Calculated properties

Within r2SCAN, a Ga atom (neighbours O at 1.82, 1.86, 1.87 and 1.87 Å; nearest metal Ga at 2.85 Å; 4.71 Å from the defect) at an O vacancy (charge +1; the missing O was bonded to 1 In, 1 Ga and 1 Zn; nearest metals Zn at 1.9 Å, In at 2.1 Å, Ga at 2.1 Å, Ga at 3.1 Å and Zn at 3.7 Å) in underdense amorphous InGaZnO$_{4}$ of density 4.75 g/cm³ (remark: a learned potential made the glass; this form is never the stable one in HSE06) is found to have a s-orbital spin population in the atom's PAW sphere of 0.002 electrons, a p-projected spin density integrated over the atomic PAW sphere of 0.003 electrons and a d-orbital spin population in the atom's PAW sphere of 0.002 electrons.